DFT results

formula  functional  remark  E_seg relative to the most stable bulk Cu site (negative = bound) [eV]
Pt diffusion along the Σ9 (221)[1-10] symmetric tilt grain boundary in fcc Cu  r²SCAN  this method missed its lab check  -0.12